Calculated properties

Crystal	Space group	Theory	Remark	Result	expt.
fcc Au(111)/tetragonal SrAu2O4(110) interface	-	r2SCAN+rVV10	this method failed a lab check: work of separation	ideal work of separation 1.21 J m⁻²	-
W3Al on amorphous ZrO2	-	r2SCAN with HSE06 band edges	a learned potential made the glass; doubtful	barrier height ΦBp 3.94 eV	-
P3121 Te(10-10) on Cmcm InVO4(010)	-	r2SCAN+rVV10 with HSE06 band edges	-	hole barrier from the film into the substrate 3.85 eV; electron barrier from the substrate into the film -0.387 eV	-
V on Si(111)	-	r²SCAN	-	interfacial energy γ -0.302 J m⁻²	-
columbite CaNb2O6(100) on ferroelectric orthorhombic ZrO2(210)	-	r2SCAN+rVV10 with HSE06 band edges	-	hole barrier from the film into the substrate -0.314 eV; electron barrier from the substrate into the film -0.530 eV	-
perovskite LaLuO3(100)/cubic ScNiSb(110) interface, coincidence cell 2	-	r2SCAN+rVV10	-	ideal work of separation 2.12 J m⁻²; smallest cross-interface atomic separation 1.95 Å; interface dipole barrier -0.981 eV	-
Pm-3m ScAl3(110) on Fd-3m CoCr2O4(110), fit 2	-	r2SCAN+rVV10	this method failed a lab check: work of separation	ideal work of separation 2.37 J m⁻²	-
cubic MgTe2(100)/cubic BAs(110) interface	-	r2SCAN+rVV10	-	ideal work of separation 0.852 J m⁻²; smallest cross-interface atomic separation 2.29 Å; interface dipole barrier -0.318 eV	-
Ti2CN	R-3m	r²SCAN	-	r2SCAN work of adhesion to Ni(111) 2.32 J m⁻²; r2SCAN interface energy with Ni(111) 1.42 J m⁻²; r2SCAN wetting ratio with Ni(111) 0.54	-
In(101) on HfO2(111) (baddeleyite structure)	-	r2SCAN+rVV10	-	interface spacing 2.22 Å	-
RuO2 contact to GaAs(110)	-	r2SCAN with HSE06 band edges	this method failed a lab check: a barrier's change between two contacts on one III–V crystal; this method failed a lab check: a barrier's change between two nitrides or other such compounds on Si or Ge	barrier height ΦBn 0.933 eV; barrier height ΦBp 0.293 eV	RuO2 on GaAs: Schottky barrier for electrons = 0.7 eV (n-type)
rock-salt NdSb(100)/tetragonal TaTe4(110) interface	-	r2SCAN+rVV10	-	ideal work of separation 0.523 J m⁻²; smallest cross-interface atomic separation 2.93 Å; Φ(film) − Φ(substrate) 0.0298 eV	-
cubic HfO2(110) on cubic PbSe(110), coincidence cell 2	-	r2SCAN+rVV10 with HSE06 band edges	-	hole barrier from the film into the substrate -2.81 eV; electron barrier from the substrate into the film 2.31 eV	-
AsSe2	C2	r2SCAN+D4	-	magnetization M 0.00 Bohr magnetons per atom	-
orthorhombic BaZnF4(010)/spinel Mg2GeO4(110) interface	-	r2SCAN+rVV10	-	ideal work of separation 1.18 J m⁻²; smallest cross-interface atomic separation 1.98 Å; interface dipole barrier 0.182 eV	-
orthorhombic Ag3PS4(110)/hexagonal GaN(10-10) interface	-	r2SCAN+rVV10	-	ideal work of separation 0.956 J m⁻²; smallest cross-interface atomic separation 2.14 Å; interface dipole barrier 0.187 eV	-
bcc Li(110)/cubic Fe(110) interface, coincidence cell 2	-	r2SCAN+rVV10	-	ideal work of separation 2.23 J m⁻²; smallest cross-interface atomic separation 2.53 Å; Φ(film) − Φ(substrate) -1.79 eV	-
tetragonal Mo5Si3(100)/trigonal MgI2(0001) interface	-	r2SCAN+rVV10	this method failed a lab check: work of separation	ideal work of separation 0.519 J m⁻²	-
antiperovskite K3OI(100)/cubic CaO(100) interface	-	r2SCAN+rVV10	-	ideal work of separation 0.488 J m⁻²; smallest cross-interface atomic separation 2.28 Å; interface dipole barrier -0.346 eV	-
ferroelectric orthorhombic HfO2(100)/monoclinic InTaO4(010) interface	-	r2SCAN+rVV10	-	ideal work of separation 2.56 J m⁻²; smallest cross-interface atomic separation 2.14 Å; interface dipole barrier 0.890 eV	-
orthorhombic ZrSi(111)/cubic ZrO2(111) interface	-	r2SCAN+rVV10	-	smallest cross-interface atomic separation 1.80 Å; interface dipole barrier 0.481 eV	-
orthorhombic ThSe2(001) on monoclinic Nb2O5(111)	-	r2SCAN+rVV10 with HSE06 band edges	-	hole barrier from the film into the substrate 3.59 eV; electron barrier from the substrate into the film 0.530 eV	-
monoclinic Mg3P2O8(011)/tetragonal BaTiO3(210) interface	-	r2SCAN+rVV10	-	ideal work of separation 0.908 J m⁻²; smallest cross-interface atomic separation 1.93 Å; interface dipole barrier 1.57 eV	-
TaGe2 contact to Si(111)	-	r2SCAN with HSE06 band edges	-	barrier height ΦBn 0.537 eV; barrier height ΦBp 0.582 eV	-